Within HSE06 on r2SCAN geometries, an O atom (bonded to 3 Ga at 1.86 to 2.03 Å) in amorphous Ga2O3 (defect-free, quenched sample 8) (remark: such values missed their lab check; a learned potential made the glass) is found to have a quadrupole coupling C_Q of ¹⁷O of 5.25 MHz.
Within RPBE//rev-vdW-DF2, the reaction CH* → C* + H* on Al/Cu-terminated η2-CuAl(001) (axes b < c < a) is found to have an activation barrier from the adsorbed reactant of 1.97 eV.
Within optB88-vdW//rev-vdW-DF2, the elementary step NbBr₅* → NbBr₄* + Br* on the Si termination of NbSi₂(101̄2) at 16.9 nm⁻² Nb precoverage (1.53 nm² surface supercell) (remark: the same calculation in rev-vdW-DF2 missed its lab check on clean surfaces' barriers; the surface itself rearranges; counts from the reactant's rearranged layer; the layer is metastable; only an estimate, as no saddle converged) is found to have an energy of the transition state relative to the gas-phase reactant of -6.66 eV.
Within rev-vdW-DF2, adsorbed WF₆ on tetragonal WSi₂(112) (Si termination, 6.4 Cl/nm² preadsorbed) (1.24 nm² surface supercell) (remark: the surface itself rearranges; the layer has a lower arrangement that the search missed; may include a further rebuilding of the surface) is found to have a net Bader charge on the adsorbate of -0.13 e, a work function change on adsorption of 0.22 eV and a highest harmonic wavenumber of the adsorbate of 695 cm-1.
Within transition-state theory on ωB97M-V//r2SCAN+rVV10, the reaction O-H* + AlMe3 → O-AlMe2* + CH4 (first ligand exchange) on α-quartz SiO₂(101̄0) (7.6 vicinal silanols nm⁻²) (surface cell area 1.31 nm²) (remark: r2SCAN+rVV10 missed its lab check on barriers) is found to have a log10 of the rate of crossing the barrier in s⁻¹ (from the gas at 1 Torr, per free site, 200 °C) of 4.8, a log10 of the rate of crossing the barrier in s⁻¹ (from the gas at 1 Torr, per free site, 300 °C) of 3.8, a log10 of the rate of crossing the barrier in s⁻¹ (from the gas at 1 Torr, per free site, 400 °C) of 3.1, a log10 of the rate constant of crossing the barrier in s⁻¹ (from the adsorbed state, 100 °C) of 5.5, a log10 of the rate constant of crossing the barrier in s⁻¹ (from the adsorbed state, 200 °C) of 7.0 and a log10 of the rate constant of crossing the barrier in s⁻¹ (from the adsorbed state, 300 °C) of 7.9.
Within r2SCAN+rVV10//rev-vdW-DF2, the reaction MoH2(EtCp)2* → MoH2(cyclo[C(CHCH3)CHCHCHCH])(EtCp)* + H* on Mo(110) precovered with 9.1 O per nm² (1.75 nm² surface supercell) (remark: the same calculation in rev-vdW-DF2 missed its lab check on clean surfaces' barriers; an adsorbate's ring lies on the surface, and has nearly left its metal) is found to have an activation barrier from the adsorbed reactant of 0.35 eV.
An ordered monolayer of the phosphonic acid C6H7O3P (R-PO(OH)2 → RPO3H* + ½ H2, R = phenyl) on bare WC(0001), ending in W (Γ = 3.42 molecules nm⁻², 1/cell) was studied in rev-vdW-DF2 (remark: this kind of calculation missed its lab check; such changes were mostly too negative), where its change in work function on coating equals -2.75 eV.
Within HSE06 on r2SCAN geometries, an H atom (neighbours Ga at 1.58 Å (which has 4 O); nearest O at 2.60 and 2.62 Å) at an O vacancy with one H 2.1 Å away (charge 0; as H on metal; the missing O was bonded to 3 Ga; the metals nearest to the vacant site are Ga at 1.7 Å, Ga at 2.2 Å, Ga at 2.4 Å, Ga at 3.2 Å and Ga at 3.4 Å) in amorphous indium-gallium oxide (1:5 In:Ga) (remark: not checked against measurements; a learned potential made the glass; this form is never the stable one in HSE06) is found to have an isotropic ¹H hyperfine coupling of 31.3 MHz, a principal ¹H hyperfine value (smallest in size) of 28.2 MHz, a principal ¹H hyperfine value (middle in size) of 29.0 MHz and a principal ¹H hyperfine value (largest in size) of 36.8 MHz.
the gas-phase reaction Cu(iPr-amd) → Cu + iPr-amd (iPr-amd: N,N'-diisopropylacetamidinato) was studied in CCSD(T)//PBE0-D3(BJ) (remark: not checked against measurements; the program warned about an electronic state), where its bond dissociation enthalpy at 298 K equals 293.4 kJ/mol.
Within r²SCAN, cadmium(II) sulfide (#186) (hexagonal wurtzite, shear plane (0001), shear direction [21̄1̄0], cell otherwise free to deform) is found to have a stiffness of the softest long-wavelength acoustic wave (at 24.5% shear strain) of 3.2 GPa.
a zero-bias MIM junction of FE ZrO₂(001) (Pca2_1) with Mo(110) on both sides (8 cation planes thick, bcc Mo strained to fit the film, abrupt single-domain model, polarization counted from cubic fluorite, with 1 O removed for each outermost cation at its top interface, polarized toward the top interface) was studied in RPBE on r2SCAN+rVV10 geometries (remark: not checked against measurements), where its out-of-plane electric field in the film (negative if it opposes the polarization) equals -4.3 MV/cm.
A C atom (in C4H10AlO; bonded to 3 H and Al) of the adsorbed product of the step AlMe2(OiPr) → AlMe(OiPr)* + Me* on bare TiN(100) (coverage 0.86 per nm²) was studied in PBEsol ΔSCF on r2SCAN+rVV10 geometries (remark: its lab check passed, but had no case like this; the program warned about the relaxation's electronic state; the product may have lower forms; the hole is probably overscreened in this small cell), where its core-level C 1s binding energy (from the Fermi level, calibrated to one measured line) equals 284.72 eV.
Within r2SCAN+rVV10 on rescaled r2SCAN geometries, C at a vacancy trap site in hafnium metal (#194) (nearest neighbors of C: 6 Hf) (remark: not checked against measurements; a site further from the vacancy may bind it more) is found to have a binding energy of interstitial C to the vacancy (positive if they attract, without zero-point energy) of -0.06 eV and a binding energy of interstitial C to the vacancy (positive if they attract, with zero-point energy from r2SCAN) of -0.06 eV.
gaseous LuBr (name: lutetium monobromide) was studied in binary-encounter-Bethe (BEB) theory on G0W0 levels//ωB97X-D3(BJ) (remark: not checked against measurements), where its total electron-impact ionization cross section at 50 eV equals 9.92 Å², its total electron-impact ionization cross section at 70 eV equals 9.88 Å², its total electron-impact ionization cross section at 100 eV equals 9.27 Å², its total electron-impact ionization cross section at 200 eV equals 7.25 Å², its total electron-impact ionization cross section at 500 eV equals 4.54 Å² and its total electron-impact ionization cross section at 1000 eV equals 2.97 Å².
Within r2SCAN+rVV10, carbon (#194) (graphite-type, shear plane (101̄0), shear direction [1̄21̄0], all other σij = 0) is found to have a distance between the C-C neighbours that the load stretches most (at 0% shear strain) of 1.417 Å.
Within r2SCAN+rVV10 on r2SCAN geometries, interstitially incorporated Ir in amorphous Si₂N₂O (q = +3, EF = Eg/2 above the VBM, average of the lowest-energy sites of all cells) (remark: not checked against measurements; a learned potential made the glass; the guest binds to a flaw of the glass in some cells) is found to have a solution energy (against bulk Ir) of 8.66 eV and a solution energy (against a free Ir atom) of 1.08 eV.
a free-standing (011) film of 8 cation layers cut from non-polar orthorhombic (Pbcn) Hf0.5Zr0.5O2 (indexed on a 4.9 × 5.7 × 5.2 Å cell, Hf and Zr in alternate planes, with 2 H2O taken up on each face per 38 Å² cell) was studied in r2SCAN on r2SCAN+rVV10 geometries (remark: not checked against measurements; it may have no barrier to the lower form; sensitive to the arrangement of H; only metastable), where its magnitude of the difference between its faces' vacuum levels equals 0.12 eV.
Within DD-r2SCAN, a B_Si-Sc_Si pair in 4H-carborundum (lowest-energy structure taken separately for each charge) (remark: the pair may not be bound; not checked against measurements) is found to have a lowest principal value of the elastic dipole (positive if it expands the crystal) (charge -2, Fermi level at the valence band top) of 5.2 eV, a middle principal value of the elastic dipole (positive if it expands the crystal) (charge -2, Fermi level at the valence band top) of 5.3 eV and a highest principal value of the elastic dipole (positive if it expands the crystal) (charge -2, Fermi level at the valence band top) of 7.2 eV.
Within HSE, interstitial H near the interface of SiO2 on the polar faces of 4H-SiC (model 3) (5.0 Å into the amorphous SiO2 from interface 1, the Si face, (0001), of 4H-SiC against SiO2, bonded to 1 O at charge +1, bonded to 1 Si at charge -1) (remark: one site in one model; this method missed its lab check) is found to have a transition level above valence band of 4H-SiC (+1/-1) of 2.06 eV, a transition level below conduction band of 4H-SiC (+1/-1) of 1.07 eV, a transition level above valence band of amorphous SiO2 (+1/-1) of 4.73 eV and a transition level below conduction band of amorphous SiO2 (+1/-1) of 2.74 eV.
An In atom (bonded to 3 Cl, and to 3 O of the surface) of intact adsorbed InCl3 on bare α-Al₂O₃ (0001) substrate (surface concentration Γ = 0.73 nm⁻²) was studied in r2SCAN ΔSCF on r2SCAN+rVV10 geometries (remark: its lab check passed, but had no case like this; its calibration, in a metal, may not carry over), where its core-level In 3d5/2 binding energy (from the vacuum level of the adsorbate-free surface, calibrated to one measured line) equals 451.24 eV.
Within r²SCAN, Ga interface diffusion at the Cu(111) ∥ TaN(0001) CSL interface (WC-type TaN, N termination) (4:3 supercell match, relative rotation 30°, with the strain (-0.6% and -0.6%) applied to TaN) (remark: this method missed its lab check; an idealized interface) is found to have a segregation energy from its most stable site in bulk Cu (negative if bound) of -0.04 eV.
An O atom (bonded to 1 In and 2 Zn; to 2 In and 2 Zn without the defect; 3.50 Å from the defect) at an O vacancy (charge +2; the missing O was bonded to 1 Ga and 3 Zn; nearest metals Zn at 2.1 Å, Zn at 2.3 Å, Ga at 2.9 Å, Zn at 2.9 Å and Zn at 3.4 Å) in amorphous In-Ga-Zn oxide (In:Ga:Zn = 1:1:2) was studied in HSE06 on r2SCAN geometries (remark: such values missed their lab check; a learned potential made the glass), where its quadrupole coupling C_Q of ¹⁷O equals 2.99 MHz.
A Mg_Zr-V_O pair in monoclinic zirconium oxide (#14) (charge -1, spin 1/2, on the O site with 3 Zr at a mean 2.09 Å, about C1 symmetry, nucleus: Zr with 7 O at 2.06 to 2.27 Å, 3.4 Å from the atom with the most spin) was studied in r2SCAN on HSE06 geometries (remark: not checked against measurements), where its quadrupole coupling eQVzz/h of ⁹¹Zr equals -25.4 MHz.
interstitial O in non-crystalline In-Ga oxide of metal ratio In:Ga = 3:1 (EF at the CBM, referenced to ½O₂) was studied in DD-PBE0 (remark: a learned potential made the glass; not checked against measurements, and a related check on crystals missed), where its standard deviation over sites of the formation energy (charge 0) equals 0.16 eV.